Calculated properties

H2 adsorbed on Si-terminated CoSi2(111) precovered with 2.0 Co(Cp) per nm² (slab cell with a surface area of 1.49 nm²) was studied in rev-vdW-DF2, where its r(H–H) within the adsorbate equals 0.76 angstrom.
The reaction O-MoCl4* + H2O → O-MoCl3(OH)* + HCl (co-reactant's ligand exchange; following O-H* + MoCl5 → O-MoCl4* + HCl; the grafted Mo is bonded to one O of the surface) on hydroxylated α-Al2O3(0001) surface (15.3 bridging OH nm⁻²) (in-plane supercell area 1.37 nm²) was studied in transition-state theory on ωB97M-V//r²SCAN+rVV10 (remark: r2SCAN+rVV10 missed its lab check on barriers; the products lie above the transition state), where its log10 k (s⁻¹) for barrier crossing from the adsorbed state, 300 °C equals 4.6 and its log10 k (s⁻¹) for barrier crossing from the adsorbed state, 400 °C equals 5.7.